SevenNet-0 (machine-learned potential) predicts that Mn2CO (P-6m2) has a volume of 10.4 Å³ per atom.